* MgReN3 (magnesium rhenium nitride) (C2/c): HSE calculated least direct gap 1.78 eV
* Fe3O4 (Pmma): r2SCANh net moment 0.57 μB/atom; vs observed: Fe3O4 (magnetite, Fd-3m): saturation moment per atom 0.583 μB (saturation moment per formula unit)